{"compound": "Ca6Pd5", "space_group": "Immm", "system": "(001) surface", "method": "r²SCAN", "work function [eV]": 2.7}
{"compound": "Si4 V5", "space_group": "P4₁2₁2", "system": "(100) surface", "method": "GGA-PBEsol", "work function [eV]": 4.5}
{"compound": "C1 Co2 Ge1 Y1", "space_group": "Cmcm", "system": "(110) surface", "method": "r²SCAN", "work function [eV]": 3.0}
{"compound": "Ga2 Ti1 Zn1", "space_group": "P4/mmm", "system": "(111) surface", "method": "r2SCAN+rVV10", "work function [eV]": 4.6}
{"compound": "Ta4Nb2C5", "space_group": "C2/m", "system": "(131) surface", "method": "r²SCAN", "work function [eV]": 3.6}
{"compound": "Ti5Si3C", "space_group": "P63/mcm", "system": "(10-12) surface", "method": "r²SCAN", "work function [eV]": 4.0}
{"compound": "Co1 Sc2 Zn1", "space_group": "P4/mmm", "system": "(103) surface", "method": "r²SCAN", "work function [eV]": 3.6}
{"compound": "Hf1 N2 Y1", "space_group": "R-3m", "system": "(10-17) surface", "method": "GGA-PBEsol", "work function [eV]": 2.5}